First-principles data

A neutral Ti vacancy (site 2 of 2) in rhombohedral sodium lanthanum titanate (NaLaTi<sub>2</sub>O<sub>6</sub>) (R3) (40-atom simulation cell) was studied in DFT (r2SCAN), where its mean outward NN displacement Δr around the defect equals 0.032 angstrom and its displacement d<sub>max</sub> of the most displaced host atom equals 0.280 angstrom.
Within DFT (r2SCAN), a neutral As vacancy in Cs4Au2AsBi (Amm2) (32-atom cell) is found to have a mean outward NN displacement Δr around the defect of -0.222 angstrom and a displacement d<sub>max</sub> of the most displaced host atom of 0.276 angstrom.
Within DFT (r2SCAN), a neutral O vacancy in orthorhombic Sc<sub>3</sub>InO<sub>2</sub> (Pmmn) (24-atom simulation cell) is found to have a mean outward NN displacement Δr around the defect of -0.007 angstrom and a displacement d<sub>max</sub> of the most displaced host atom of 0.081 angstrom.
A neutral Pd vacancy (5-fold site) in tetragonal CaPd<sub>2</sub>GeSi (P4/nmm) (30-atom simulation cell) was studied in DFT (r2SCAN), where its mean outward NN displacement Δr around the defect equals -0.152 angstrom and its displacement d<sub>max</sub> of the most displaced host atom equals 0.238 angstrom.
Neutral antisite Rh on the Ge sublattice (site 1 of 2) in tetragonal BaCaRh<sub>2</sub>Ge<sub>2</sub> (P4mm) (24-atom simulation cell) was studied in DFT (r2SCAN), where its mean outward NN displacement Δr around the defect equals -0.029 angstrom and its displacement d<sub>max</sub> of the most displaced host atom equals 0.140 angstrom.
A neutral P vacancy in tetragonal CaPt<sub>3</sub>P (I4mm) (25-atom simulation cell) was studied in DFT (r2SCAN), where its mean outward NN displacement Δr around the defect equals -0.078 angstrom and its displacement d<sub>max</sub> of the most displaced host atom equals 0.085 angstrom.
Neutral antisite Mn on the Pt sublattice (next to 2 Mn and 10 Pt) in tetragonal MnPt<sub>8</sub> (I4/mmm) (27-atom simulation cell) was studied in DFT (r2SCAN), where its mean outward NN displacement Δr around the defect equals -0.022 angstrom and its displacement d<sub>max</sub> of the most displaced host atom equals 0.087 angstrom.
Within DFT (r2SCAN), neutral antisite Zn on the Si sublattice in tetragonal LaZn<sub>3</sub>Si (I4mm) (25-atom simulation cell) is found to have a mean outward NN displacement Δr around the defect of 0.018 angstrom and a displacement d<sub>max</sub> of the most displaced host atom of 0.075 angstrom.
Neutral antisite Na on the K sublattice in monoclinic KNa<sub>2</sub>PO<sub>3</sub>S (Cm) (32-atom simulation cell) was studied in DFT (r2SCAN), where its mean outward NN displacement Δr around the defect equals -0.035 angstrom and its displacement d<sub>max</sub> of the most displaced host atom equals 0.089 angstrom.
Within DFT (r2SCAN), a neutral Te vacancy (site 1 of 2) in hexagonal CaMo<sub>6</sub>Te<sub>6</sub> (P-6) (26-atom simulation cell) is found to have a mean outward NN displacement Δr around the defect of 0.009 angstrom and a displacement d<sub>max</sub> of the most displaced host atom of 0.167 angstrom.
Within DFT (r2SCAN), neutral antisite Pt on the Al sublattice (4-fold site) in tetragonal Sr<sub>2</sub>Pt<sub>4</sub>GaAl<sub>3</sub> (P-4m2) (30-atom simulation cell) is found to have a mean outward NN displacement Δr around the defect of 0.127 angstrom and a displacement d<sub>max</sub> of the most displaced host atom of 0.132 angstrom.
Within DFT (r2SCAN), a neutral vacancy on the Te sublattice (site 1 of 3) in Zn₈SSeTe₆ (Pmm2) (32-atom host supercell) is found to have a mean outward NN displacement Δr around the defect of -0.167 angstrom and a displacement d<sub>max</sub> of the most displaced host atom of 1.207 angstrom.
Within DFT (r2SCAN), a neutral Al vacancy (6-fold site) in monoclinic Ru<sub>5</sub>Al<sub>6</sub> (C2/m) (33-atom simulation cell) is found to have a mean outward NN displacement Δr around the defect of -0.152 angstrom and a displacement d<sub>max</sub> of the most displaced host atom of 0.308 angstrom.
A neutral Se vacancy (site 3 of 4) in orthorhombic CdHg<sub>4</sub>SSe<sub>4</sub> (Imm2) (30-atom simulation cell) was studied in DFT (r2SCAN), where its mean outward NN displacement Δr around the defect equals -0.289 angstrom and its displacement d<sub>max</sub> of the most displaced host atom equals 1.073 angstrom.
Within DFT (r2SCAN), a neutral C vacancy (site 3 of 3) in orthorhombic Ta<sub>2</sub>W<sub>3</sub>C<sub>5</sub> (Amm2) (30-atom simulation cell) is found to have a mean outward NN displacement Δr around the defect of 0.041 angstrom and a displacement d<sub>max</sub> of the most displaced host atom of 0.046 angstrom.
A neutral Ti vacancy (site 3 of 4) in rhombohedral Ti<sub>4</sub>WAl<sub>2</sub>C<sub>3</sub> (R3m) (40-atom simulation cell) was studied in DFT (r2SCAN), where its mean outward NN displacement Δr around the defect equals 0.080 angstrom and its displacement d<sub>max</sub> of the most displaced host atom equals 0.080 angstrom.
A neutral Ni vacancy in tetragonal Sc<sub>3</sub>Pd<sub>2</sub>Ni (P4/mmm) (24-atom simulation cell) was studied in DFT (r2SCAN), where its mean outward NN displacement Δr around the defect equals -0.012 angstrom and its displacement d<sub>max</sub> of the most displaced host atom equals 0.060 angstrom.
Within DFT (r2SCAN), a neutral In vacancy (site 1 of 2) in orthorhombic In<sub>4</sub>Al<sub>3</sub>As<sub>7</sub> (Imm2) (28-atom simulation cell) is found to have a mean outward NN displacement Δr around the defect of -0.275 angstrom and a displacement d<sub>max</sub> of the most displaced host atom of 0.453 angstrom.
Within DFT (r2SCAN), a neutral Sc vacancy in rhombohedral MgY<sub>3</sub>Sc<sub>3</sub>Se<sub>8</sub> (R-3m) (30-atom simulation cell) is found to have a mean outward NN displacement Δr around the defect of 0.016 angstrom and a displacement d<sub>max</sub> of the most displaced host atom of 0.079 angstrom.
A neutral As vacancy (site 3 of 4) in monoclinic In<sub>2</sub>Ga<sub>3</sub>PAs<sub>4</sub> (Cm) (30-atom simulation cell) was studied in DFT (r2SCAN), where its mean outward NN displacement Δr around the defect equals -0.202 angstrom and its displacement d<sub>max</sub> of the most displaced host atom equals 0.538 angstrom.
Within DFT (PBEsol), neutral antisite Zn on the Hg sublattice (site 2 of 2) in trigonal Cd<sub>3</sub>Hg<sub>2</sub>Zn<sub>3</sub>S<sub>8</sub> (P3m1) (48-atom simulation cell) is found to have a mean outward NN displacement Δr around the defect of -0.182 angstrom and a displacement d<sub>max</sub> of the most displaced host atom of 0.203 angstrom.
A neutral C vacancy (next to 6 Ta) in rhombohedral V<sub>2</sub>HfTa<sub>2</sub>C<sub>5</sub> (R3m) (40-atom simulation cell) was studied in DFT (r2SCAN), where its mean outward NN displacement Δr around the defect equals 0.029 angstrom and its displacement d<sub>max</sub> of the most displaced host atom equals 0.124 angstrom.
A neutral Pb vacancy (next to 3 S and 3 Se) in Pb5S2Se3 (C2/m) (30-atom cell) was studied in DFT (r2SCAN), where its mean outward NN displacement Δr around the defect equals 0.116 angstrom and its displacement d<sub>max</sub> of the most displaced host atom equals 0.183 angstrom.
Neutral antisite Bi on the Hf sublattice (site 1 of 2) in hexagonal Hf<sub>4</sub>SnC<sub>2</sub>Bi (P-6m2) (32-atom simulation cell) was studied in DFT (r2SCAN), where its mean outward NN displacement Δr around the defect equals 0.170 angstrom and its displacement d<sub>max</sub> of the most displaced host atom equals 0.172 angstrom.